First-principles data

- SrTiO3 in the cubic Pm-3m structure with 6.25% of the Ti atoms replaced by Ce (1.0×10²¹ cm⁻³), periodic array of neutral dopants, at the undoped r2SCAN lattice, site symmetry m-3m: r2SCAN (remark: not checked against measurements; forms that distort the whole host were lower) average first-shell distance around cerium 2.119 Å, Ce off-centering distance 0.00 Å, ⟨d_NN⟩ of the replaced atom in the pure host 1.953 Å